Computed values

We ran r2SCAN on r2SCAN+rVV10 geometries on a surface O atom (bonded to Si, and to Si of the adsorbate; 0.3 Å below the adsorbate-free surface's top heavy atom; one of 2 alike) beside the adsorbed product of the step O-H* + O-SiI3* → (O)2SiI2* + HI (earlier: SiI4 binds at O-H and loses I as HI) on non-crystalline SiO2 carrying 4.1 OH per nm² of surface (adsorption density 0.69 nm⁻²) (remark: one small patch, and a learned potential made the glass; the surface is metastable, as it has a lower form; the product may have lower forms) and found that its ground-state Bader charge of O is -1.61 e, its q_Bader(O) with the core hole (hole charge included) is -0.92 e and its max–min spread in initial-state O 1s chemical shifts among like atoms is 0.25 eV. When an O atom (bonded to C, and to W of the surface; one of 2 alike) of intact adsorbed tricarbonyl(1,3-cyclohexadiene)ruthenium on clean W(110) (adsorption density 0.88 nm⁻²) is calculated with r2SCAN on r2SCAN+rVV10 geometries (remark: partly dissociated, with a bond stretched by over 18%), the ground-state Bader charge of O is -1.14 e, the q_Bader(O) with the core hole (hole charge included) is -0.75 e and the ΔN_Bader of the adsorbate (core-hole state minus ground state, overestimates charge transfer) is 0.83. We ran r2SCAN on r2SCAN+rVV10 geometries on an O atom (in CH2O2; bonded to H and C) of reacted HCOOH (inserted into a surface Si-Si bond) on NH2/H-terminated Si(100)-(2×1) (one of each per dimer, all NH2 on the same side of the dimer row) (adsorption density 0.85 nm⁻²) (remark: other products may be lower) and found that its ground-state Bader charge of O is -1.22 e, its q_Bader(O) with the core hole (hole charge included) is -0.78 e and its ΔN_Bader of the adsorbate (core-hole state minus ground state, overestimates charge transfer) is 0.31. We ran r²SCAN on O_{i} migration in NV2 (P-31m, trigonal) (top of the 3D migration barrier, 6-fold V-coordinated O, host N off-lattice) and found that its QTAIM atomic charge q(O) is -1.38 e and its O Bader volume is 8.5 Å³. We ran r2SCAN on r2SCAN+rVV10 geometries on a surface O atom (bonded to Si; accepting an H bond from N; 0.1 Å above the adsorbate-free surface's top heavy atom) beside reacted Sn(NMe2)4 (turned into C8H26N4Sn (with H2 from the slab, on Ge)) on Si0.5Ge0.5(100) with every Si–Ge dimer saturated by OH (on Si) and H (on Ge), adjacent dimers in a row oppositely oriented (adsorption density 0.82 nm⁻²) (remark: one random arrangement of the alloy; other products may be lower) and found that its ground-state Bader charge of O is -1.50 e and its q_Bader(O) with the core hole (hole charge included) is -0.89 e. We ran r2SCAN on r2SCAN+rVV10 geometries on a surface O atom (bonded to 2 La, and to Zr of the adsorbate; 0.1 Å below the adsorbate-free surface's top heavy atom; one of 2 alike) beside the adsorbed product of the step O-H* + O-Zr(NMe2)3* → (O)2Zr(NMe2)2* + HNMe2 (earlier: Zr(NMe2)4 binds at O-H and loses NMe2 as HNMe2) on hydroxyl-covered hexagonal La2O3(0001) bearing 10.0 OH groups per square nanometer (adsorption density 0.83 nm⁻²) (remark: one of several forms of this termination; the surface is metastable, as it has a lower form; the product may have lower forms; a little less sure, as it converged slowly) and found that its q_Bader(O) with the core hole (hole charge included) is -0.81 e. When Si on Hf's site next to Y on Hf's site in monoclinic HfO2 (P21/c) (charge -1, atom: O with 1 Si at 1.64 Å, 1 Hf at 2.22 Å and 1 Y at 2.33 Å, 1.6 Å from the defect) is calculated with r²SCAN, the ground-state Bader charge of O is -1.50 e and the O Bader charge variation ΔQ with respect to the perfect lattice is -0.21 e. We ran r²SCAN on cleavage along a (001) plane doped with O at Si sites in MoSi2 (I4/mmm, tetragonal) (C11b-type structure, O coverage 2.44 nm⁻² (1 per 4 in-plane primitive cells), neutral supercell, cut across a 1.33 Å interplanar gap, both faces Si-terminated, O on the post-cleavage relaxed surface) and found that its QTAIM atomic charge q(O) is -1.40 e, its shortest O-Si interatomic distance is 1.67 Å and its vertical position of O with respect to the outermost host atom (positive outward) is 0.09 Å.